Calculated properties

Q: What does r2SCAN meta-GGA give for WCo2Al in Fm-3m (on the lattice of TaCo2Al)?
A: The DOS near E$_{F}$ (about ±0.2 eV) is 0.480 states/eV per atom, the ⟨v$_{F}$⟩ is 3.587 10⁵ m/s, the spin polarization near E$_{F}$ is 87.11 % and the maximum atom-resolved spin moment is 1.444 μB.

Task: estimate the r2SCAN meta-GGA result for IrNi$_{3}$V$_{4}$ in #166 (pressurized to 6 GPa).
Answer: DOS near E$_{F}$ (about ±0.2 eV) 0.814 states/eV per atom, spin polarization near E$_{F}$ -24.17 % and maximum atom-resolved spin moment 1.298 μB

Task: estimate the r2SCAN meta-GGA result for Al$_{2}$CoRu$_{2}$ in #160.
Answer: DOS near E$_{F}$ (about ±0.2 eV) 0.613 states/eV per atom, spin polarization near E$_{F}$ -2.02 % and maximum atom-resolved spin moment 1.632 μB

Q: What does DFT (PBEsol) give for LaNbP$_{2}$ in #166 (using the LaHfP$_{2}$ cell parameters)?
A: The DOS near E$_{F}$ (about ±0.2 eV) is 0.419 states/eV per atom, the ⟨v$_{F}$⟩ is 3.711 10⁵ m/s, the Voigt–Reuss–Hill shear modulus is 58.80 GPa, the E$_{Hill}$ is 146.0 GPa, the C$_{11}$ is 163.0 GPa and the C$_{12}$ is 46.04 GPa.

Q: What does DFT (PBEsol) give for a 2D form of MoSe$_{8}$Sn$_{3}$ (remark: not the ground state)?
A: The DOS near E$_{F}$ (about ±0.2 eV) is 0.358 states/eV per atom, the spin polarization near E$_{F}$ is 49.76 % and the maximum atom-resolved spin moment is 0.519 μB.

Task: estimate the HSE12s result for AuIn2SnBi in P3m1 (-1.5% biaxial strain in the (0001) plane).
Answer: DOS near E$_{F}$ (about ±0.2 eV) 0.422 states/eV per atom

Q: What does DFT-LDA give for Au$_{6}$TiZn in #123?
A: The DOS near E$_{F}$ (about ±0.2 eV) is 0.928 states/eV per atom and the maximum atom-resolved spin moment is 0.001 μB.

Q: What does HSE06 hybrid DFT give for AlBGa$_{2}$P$_{3}$Sb in #156 ((0001) plane strained biaxially by +1.5%, remaining dimensions unchanged)?
A: The DOS near E$_{F}$ (about ±0.2 eV) is 0.052 states/eV per atom.